When famatinite-type In0.75Ga0.25As (-3% strain applied along the [001] axis) is calculated with PET-OMat-S (machine-learned potential), the strain energy is 3.624 meV per atom and the uniaxial stress (+ tensile, − compressive) is -1.351 GPa.
We ran r²SCAN on the strontium zirconium oxide Sr4Zr3O10 (space group I4/mmm, tetragonal) (-1% strain applied along the [110] axis) and found that its strain energy is 0.993 meV per atom and its uniaxial stress (+ tensile, − compressive) is -1.995 GPa.
We ran PET-MAD-S 1.6 (machine-learned potential) on Ru2Ni6Si3Ge (space group Pm) (-1% biaxial strain in the (100) plane) and found that its strain energy is 1.359 meV per atom and its average in-plane stress (tensile positive) is -1.826 GPa.
When the scandium sulfide Sc4S3 (space group Cmmm, orthorhombic) (-1.5% (001) biaxial strain) is calculated with PET-OMat-S (machine-learned potential), the strain energy is 4.223 meV per atom and the average in-plane stress (tensile positive) is -2.387 GPa.
We ran HSE06 on niobium (+3.6% [110]/[001] shear strain) (remark: doubtful: the k-mesh, or the interpolation on it, may be too coarse) and found that its strain energy is -1.075 meV per atom and its shearing stress is -0.288 GPa.
When intermetallic Gd2NiZn3 (space group Pmm2, orthorhombic) (-0.75% strain applied along the [010] axis) is calculated with PET-OMat-S (machine-learned potential), the strain energy is 0.278 meV per atom and the uniaxial stress (+ tensile, − compressive) is -0.567 GPa.
When 2H-copper aluminum oxide (space group P63/mmc, hexagonal) (+1% (10-10) biaxial strain) is calculated with rigid-ion Morse (force field), the strain energy is 3.192 meV per atom and the average in-plane stress (tensile positive) is 5.077 GPa.
When the barium lanthanum oxide BaLa2O2 (space group I4/mmm, tetragonal) (+2% (110) biaxial strain) is calculated with r²SCAN, the strain energy is 4.955 meV per atom and the average in-plane stress (tensile positive) is 1.207 GPa.
We ran PET-OMat-S (machine-learned potential) on ZnGaNO (space group Pca21) (+3% uniaxial strain along [100]) and found that its strain energy is 6.622 meV per atom and its uniaxial stress (+ tensile, − compressive) is 5.926 GPa.
When Cd3CaO4 (space group Cmmm) (-0.5% biaxial strain in the (001) plane) is calculated with r²SCAN, the strain energy is 0.532 meV per atom and the average in-plane stress (tensile positive) is -1.133 GPa.
We ran r²SCAN+D3(BJ) on carbon dioxide (space group Pa-3, cubic) (-1.5% strain applied along the [110] axis) and found that its strain energy is 0.534 meV per atom and its uniaxial stress (+ tensile, − compressive) is -0.283 GPa.
When the beryllium copper gallium selenide BeCuGaSe3 (space group Cc, monoclinic) (ε_biax = +1% in the (001) plane, all other strains zero) is calculated with r²SCAN, the strain energy is 2.152 meV per atom and the average in-plane stress (tensile positive) is 1.730 GPa.